Compound & Symmetry & Method & Volume [Å³/atom] \\
\hline
ZrIr2Ga & I4/mmm, tetragonal & DFT (LDA) & 15.2 \\